NiTeO3 (Pnma), gap: HSE06, wavelength: 281, period: 113, width: 34, height: 170 | Meep, on r2SCAN+U with the gap of HSE06 | polarization extinction ratio (PER) of the wire grid at 281 nm: 7.3 dB | WGP transmittance at 281 nm: 77 %